At the HSE06 level, Co on Al's site in α-Al2O3 [R-3c] (charge -1, spin 3/2, about C3 symmetry, nucleus: Al with 6 O at 1.86 to 1.98 Å, 3.44 Å from the atom with the most spin, mean of 3 alike) shows a ²⁷Al quadrupolar coupling constant of -4.42 MHz, a η<sub>Q</sub> of 0.38 and a spin-up minus spin-down electron count in the atom's Voronoi cell of 0.001 electrons.